Formula, Space group, Case, Theory, Result
Au4Mg4Sr3, Immm, -, r²SCAN+SOC, "near-Fermi-level density of states (DOS, window half-width ≈ 0.4 eV) 0.454 states/eV per atom"
Ni7PdPt8, Fmmm, close pair, GGA-PBEsol, "near-Fermi-level density of states (DOS, window half-width ≈ 0.4 eV) 1.494 states/eV per atom; spin polarisation in the vicinity of the Fermi level -32.62 %; cell spin magnetic moment 15.05 μ_B; highest spin magnetic moment among all atomic sites 0.753 μ_B; pair interaction energy E_int (negative values indicate attraction) -0.099 eV"
ScGe3, P6_3/mmc, -, r²SCAN, "near-Fermi-level density of states (DOS, window half-width ≈ 0.4 eV) 0.449 states/eV per atom"
YAlSn2, P4/mmm, "neutral H interstitial, 32-atom cell", r²SCAN, "near-Fermi-level density of states (DOS, window half-width ≈ 0.4 eV) 0.408 states/eV per atom"
SnAu2Ba, R-3m, "copper substituting for gold (Cu_Au), 1-in-16 replacement", GGA-PBEsol, "near-Fermi-level density of states (DOS, window half-width ≈ 0.4 eV) 0.453 states/eV per atom"
inverse Heusler GaCoMn2, F-43m, "silver substituting for manganese (Ag_Mn) (next to 4 Co and 4 Mn), 1-in-16 replacement", r²SCAN, "near-Fermi-level density of states (DOS, window half-width ≈ 0.4 eV) 0.402 states/eV per atom; spin polarisation in the vicinity of the Fermi level -4.98 %; cell spin magnetic moment 63.82 μ_B; highest spin magnetic moment among all atomic sites 3.752 μ_B"
NbRh, P4/mmm, "Pt substituting for Rh, 1 in 16", N12, "near-Fermi-level density of states (DOS, window half-width ≈ 0.4 eV) 0.892 states/eV per atom"
Ti4AuSbN2, P-6m2, "Pb substituting for Sb, 1 in 4", r²SCAN+SOC, "near-Fermi-level density of states (DOS, window half-width ≈ 0.4 eV) 0.660 states/eV per atom"
Ga2Sr2Ge, C2/m, "neutral interstitial krypton (Kr_i), 30 atoms/cell", TM, "near-Fermi-level density of states (DOS, window half-width ≈ 0.4 eV) 0.418 states/eV per atom"
ScYSe2, R-3m, "tellurium substituting for selenium (Te_Se), 1-in-14 replacement", r²SCAN, "near-Fermi-level density of states (DOS, window half-width ≈ 0.4 eV) 0.551 states/eV per atom"
Al10CuNiMo4, Pmmm, "neutral molybdenum antisite on the aluminum site (Mo_Al) (next to 8 Al and 4 Mo), 32 atoms/cell", HSE, "near-Fermi-level density of states (DOS, window half-width ≈ 0.4 eV) 0.226 states/eV per atom"
ZnAgSc2, P4/mmm, "hafnium substituting for scandium (Hf_Sc), 1-in-16 replacement", HSEsol, "near-Fermi-level density of states (DOS, window half-width ≈ 0.4 eV) 0.543 states/eV per atom"
Rh5InAl4, P4/mmm, -, HSE, "near-Fermi-level density of states (DOS, window half-width ≈ 0.4 eV) 0.190 states/eV per atom"
ZrCu2Te3, C2/m, "phosphorus substituting for tellurium (P_Te) (next to 2 Cu and 2 Zr), 1-in-12 replacement", HSEsol, "near-Fermi-level density of states (DOS, window half-width ≈ 0.4 eV) 0.216 states/eV per atom"
Al2CoTa, P4/mmm, "neutral aluminum antisite on the cobalt site (Al_Co), 32 atoms/cell", HSE, "near-Fermi-level density of states (DOS, window half-width ≈ 0.4 eV) 0.259 states/eV per atom; spin polarisation in the vicinity of the Fermi level -7.25 %; cell spin magnetic moment 6.963 μ_B; highest spin magnetic moment among all atomic sites 1.287 μ_B"
L21 AlCo2Nb, -, "neutral missing aluminum atom (v_Al), 32 atoms/cell", HSE, "near-Fermi-level density of states (DOS, window half-width ≈ 0.4 eV) 0.411 states/eV per atom; spin polarisation in the vicinity of the Fermi level -15.79 %; cell spin magnetic moment 15.11 μ_B; highest spin magnetic moment among all atomic sites 1.444 μ_B"
Cr3Se4, P-1, "vanadium substituting for chromium (site 1 of 2), 1-in-12 replacement", GGA-PBEsol, "near-Fermi-level density of states (DOS, window half-width ≈ 0.4 eV) 0.479 states/eV per atom; spin polarisation in the vicinity of the Fermi level -2.08 %; cell spin magnetic moment 0.553 μ_B; highest spin magnetic moment among all atomic sites 2.727 μ_B"
MnZnGa2, P4/mmm, "Fe substituting for Mn, 1 in 8", HSEsol, "near-Fermi-level density of states (DOS, window half-width ≈ 0.4 eV) 0.212 states/eV per atom; spin polarisation in the vicinity of the Fermi level 2.80 %; cell spin magnetic moment 0.844 μ_B; highest spin magnetic moment among all atomic sites 4.043 μ_B"
Ti3LaBa2O9, P2/m, "hafnium substituting for titanium (Hf_Ti) (site 2 of 2), 1-in-6 replacement", r²SCAN, "near-Fermi-level density of states (DOS, window half-width ≈ 0.4 eV) 0.242 states/eV per atom"
Nb3Ta5C8, R-3m, "oxygen substituting for carbon (O_C) (site 1 of 4), 12.5% O-doped", MS0, "near-Fermi-level density of states (DOS, window half-width ≈ 0.4 eV) 0.336 states/eV per atom"
InGa3As4, Pm-3m, -, MS-B86bl, "near-Fermi-level density of states (DOS, window half-width ≈ 0.4 eV) 0.504 states/eV per atom"
GaIn6Ca, P4/mmm, "neutral missing indium atom (v_In) (site 1 of 2), 32 atoms/cell", HSE, "near-Fermi-level density of states (DOS, window half-width ≈ 0.4 eV) 0.410 states/eV per atom"
MoNbSSe3, Pmm2, "tellurium substituting for sulfur (Te_S), 1-in-4 replacement", LDA, "near-Fermi-level density of states (DOS, window half-width ≈ 0.4 eV) 0.554 states/eV per atom"
LaPd5P, P4/mmm, "Se substituting for P, 1 in 4", GGA-PBEsol, "near-Fermi-level density of states (DOS, window half-width ≈ 0.4 eV) 0.372 states/eV per atom"